Computed values

r2SCAN meta-GGA predicts that ZrNi2Si2 (space group I4/mmm) has a N(E) within ~0.2 eV of E_F of 0.546 states/eV per atom.
DFT (PBEsol) gives TiGa7 (space group Fm-3m) (+1% biaxial strain in the (001) plane) a N(E) within ~0.2 eV of E_F of 0.537 states/eV per atom, an energy difference ΔE with respect to the unstrained lattice of 1.296 meV/atom and an average in-plane normal stress (+ tensile, − compressive) of 1.181 GPa.
DFT-LDA predicts that tetragonal Al4Pt3Ru (space group P4/mmm) has a N(E) within ~0.2 eV of E_F of 0.284 states/eV per atom.
BEEF-vdW predicts that trigonal BiLa3Se2 (space group P-3m1) ((0001)-plane biaxial strain: +1.5%, cell clamped out of plane) has a N(E) within ~0.2 eV of E_F of 0.667 states/eV per atom, an energy difference ΔE with respect to the unstrained lattice of 5.320 meV/atom and an average in-plane normal stress (+ tensile, − compressive) of 1.759 GPa.